Sr3Sc2O5Cl2 (I4/mmm); r2SCAN+rVV10; magnetic moment per atom 0.00 μB/atom
Ca2NF (I41/amd); r2SCAN+rVV10; heat of formation -2.32 eV/atom
CuS2 (Pnnm), (010) surface plane; r2SCAN; specific surface energy 0.30 J/m²
CuIrO2 (P63/mmc); r2SCAN; theoretical bandgap energy 1.29 eV
CH3|Ge2Si2|H at +2.7% strain with 8×10¹² holes per cm²; r2SCAN; bandgap Stark shift 40 meV; CET 1.72 nm
tetragonal BaSnF4; a learned potential, on slabs that it relaxed and DFT didn't; area-weighted surface energy of the Wulff shape (MLIP-relaxed slabs, no DFT relaxation) 0.20 J/m²; relative area of the predominant {hkl} family on the equilibrium crystal shape (ECS), from MLIP-optimized slabs without DFT reoptimization 58 %; equilibrium morphology flatness from MLFF-optimised slabs without DFT re-optimisation 4.14; elongation of the Wulff polyhedron based on surface slabs relaxed by a machine-learned force field instead of DFT 1; Wulff shape sphericity (MLIP-relaxed slabs, no DFT relaxation) 0.68
CeNiGa2 (Cmcm), (131) surface plane; RPBE; RPBE ΔE_ads(*N) -0.98 eV
In2ThBr6 (C2/c); HSE06; theoretical bandgap energy 3.51 eV